Simulation summary

| formula | system | method | remark | activation barrier from the adsorbed reactant [eV] |
|---|---|---|---|---|
| the reaction Al(CH3CH(CH2)CH3)I* → AlI* + CH3CH(CH2)CH3* on Al/Sc-terminated Al3Sc(111) | - | RPBE//rev-vdW-DF2 | - | 1.24 |
| reaction Ru(dmbd)(CO)* → Ru(dmbd)* + CO* on Ru/Si-terminated CsCl-type RuSi(110) | dmbd: 2,3-dimethylbutadiene | optB88-vdW//rev-vdW-DF2 | the same calculation in rev-vdW-DF2 missed its lab check | 0.56 |
| the reaction MoO(NH)Cl2* → MoOCl2* + NH* on Mo/N-terminated β-Mo2N(001) | - | rev-vdW-DF2 | this method missed its lab check | 1.41 |
| reaction Ru(cymene)(chd)* → Ru(cyclo[C(C(CH3)2)CHCHC(CH3)CHCH])(chd)* + H* on Ru(0001) precovered with 3.8 NH per nm² | 1.59 nm² cell, chd: 1,3-cyclohexadiene, cymene: p-cymene | optB88-vdW//rev-vdW-DF2 | the same calculation in rev-vdW-DF2 missed its lab check on clean surfaces' barriers; the barrier may be too high, as the path starts above the reactants' lowest state | 0.90 |